Computed values

| Crystal | Symmetry | Functional | Result |
|---|---|---|---|
| Sc$_{4}$ON$_{3}$ | Pm$\bar{3}$m | r2SCAN | bulk modulus 211 GPa |
| Rb$_{2}$BaOsO$_{6}$ | R$\bar{3}$ | r2SCAN | E$_{form}$ -1.79 eV atom⁻¹ |